Simulation summary

Calculations on a (100)-oriented surface of GaAl3BAs5 (space group No. 44) (5.8 Å thin film) with hybrid DFT (HSE06) (remark: doubtful: it includes the strain energy of another functional's geometry) yield a surface energy of 0.85 J/m2.

Calculations on a (100)-oriented surface of Ba2SnBi2 (space group No. 127) (16.8 Å thin film) with DFT (r2SCAN) (remark: doubtful: the reference from which the result counts may be unsound) yield a surface energy of 0.29 J/m2.

Calculations on a (110)-oriented surface of VCo8 (space group No. 139) (15.7 Å thin film) with DFT (r2SCAN) (remark: doubtful) yield a surface energy of 2.47 J/m2.

Calculations on the (100) surface of Hf2Mo3Ge4 (space group P21/c) (12.8 Å film) with HISS (remark: doubtful: it includes the strain energy of another functional's geometry) yield a surface energy of 1.70 J/m2.

Calculations on a (100)-oriented surface of Cd5Se3Te2 (space group No. 119) (8.8 Å thin film) with DFT (r2SCAN) yield a surface energy of 0.30 J/m2.

With r²SCAN+rVV10, we obtain for a (11-20)-oriented surface of ZnInAsTe (space group No. 160) (8.6 Å thin film) a surface energy of 0.56 J/m2.

With hybrid DFT (HSE06), we obtain for a (110)-oriented surface of Ti2WCu (space group No. 123) (6.7 Å thin film) (remark: doubtful: it includes the strain energy of another functional's geometry) a surface energy of 2.39 J/m2.

Calculations on a (101)-oriented surface of Au2Sn (space group No. 139) (17.0 Å thin film) with SOGGA yield a surface energy of 0.92 J/m2.

Calculations on the (001) surface of Sr2Pd (space group Pnma) (14.5 Å film) with DFT (r2SCAN) yield a surface energy of 0.41 J/m2.

With PBEsol+D3, we obtain for a (11-20)-oriented surface of RbNaHg2Br6 (space group No. 148) (10.7 Å thin film) (remark: doubtful: it includes the strain energy of another functional's geometry) a surface energy of 0.27 J/m2.

Calculations on a (10-10)-oriented surface of Au2Zn3 (space group No. 164) (11.1 Å thin film) with DFT (r2SCAN) yield a surface energy of 1.18 J/m2.

Calculations on the (110) surface of Rh2NiAl3 (space group P4/mmm) (8.4 Å film) with hybrid DFT (HSE06) (remark: doubtful: it includes the strain energy of another functional's geometry) yield a surface energy of 1.85 J/m2.

Calculations on a (11-20)-oriented surface of BeCd2ZnS4 (space group No. 160) (9.6 Å thin film) with vdW-DF2 (remark: doubtful: it includes the strain energy of another functional's geometry) yield a surface energy of 0.22 J/m2.

With DFT (r2SCAN), we obtain for a (100)-oriented surface of Ag2Te2Se (space group No. 12) (3.5 Å thin film) a surface energy of 0.30 J/m2.

Calculations on a (100)-oriented surface of ZrNb2C2 (space group No. 71) (8.1 Å thin film) with BEEF-vdW (remark: doubtful: it includes the strain energy of another functional's geometry) yield a surface energy of 3.15 J/m2.

With DFT (r2SCAN), we obtain for the (010) surface of GaAlBAs3 (space group Cm) (3.8 Å film) a surface energy of 0.60 J/m2.

With vdW-DF-C09, we obtain for the (001) surface of Ca2AgN (space group Cmcm) (9.8 Å film) a surface energy of 0.94 J/m2.

Calculations on a (100)-oriented surface of Zn7Al (space group No. 139) (7.7 Å thin film) with r²SCAN+D3(BJ) yield a surface energy of 1.39 J/m2.

With MACE-MPA-0 (machine-learned potential), we obtain for the (111) surface of Pd3Ag (space group Pm-3m) (11.3 Å film) a surface energy of 1.21 J/m2.

With PET-MAD-S 1.6 (machine-learned potential), we obtain for the (10-10) surface of RuCu2Al6 (space group P-3m1) (10.5 Å film) a surface energy of 1.66 J/m2.

With MACE-MPA-0 (machine-learned potential), we obtain for a (110)-oriented surface of ScNi2Al (space group No. 225) (6.3 Å thin film) a surface energy of 1.41 J/m2.

Calculations on a (100)-oriented surface of VNi3 (space group No. 59) (8.1 Å thin film) with PET-OMat-S (machine-learned potential) yield a surface energy of 2.33 J/m2.

Calculations on a (100)-oriented surface of ScIn3GaN5 (space group No. 44) (5.2 Å thin film) with DFT-PBEsol (remark: doubtful: the cells may differ in a second way, such as a distortion that only some of them made, so their differences needn't come from the stated change) yield a surface energy of 1.56 J/m2.

Calculations on a (10-10)-oriented surface of Pt2ZnGe2 (space group No. 164) (11.2 Å thin film) with DFT-PBEsol yield a surface energy of 1.30 J/m2.

With DFT-PBEsol, we obtain for a (11-20)-oriented surface of FeCo3 (space group No. 166) (3.7 Å thin film) a surface energy of 2.84 J/m2.

Calculations on a (010)-oriented surface of AuGaTe3 (space group No. 2) (12.8 Å thin film) with DFT-PBEsol yield a surface energy of 0.25 J/m2.

With r²SCAN+SOC, we obtain for the (10-10) surface of AuCuSn2 (space group P-3m1) (11.0 Å film) (remark: doubtful: it includes the strain energy of another functional's geometry) a surface energy of 0.74 J/m2.

Calculations on the (110) surface of SrGeF6 (space group Fm-3m) (5.9 Å film) with DFT-PBEsol yield a surface energy of 0.47 J/m2.

With MACE-MPA-0 (machine-learned potential), we obtain for a (100)-oriented surface of MgNiP (space group No. 129) (5.6 Å thin film) a surface energy of 0.95 J/m2.

Calculations on a (100)-oriented surface of Au4CuGa (space group No. 65) (8.3 Å thin film) with vdW-DF3-opt2 (remark: doubtful: it includes the strain energy of another functional's geometry) yield a surface energy of 1.13 J/m2.

With PET-OMat-S (machine-learned potential), we obtain for a (10-10)-oriented surface of FePt2 (space group No. 189) (6.4 Å thin film) a surface energy of 1.77 J/m2.

Calculations on a (110)-oriented surface of RuPt (space group No. 123) (11.4 Å thin film) with r²SCAN+rVV10 (remark: doubtful: it includes the strain energy of another functional's geometry) yield a surface energy of 3.00 J/m2.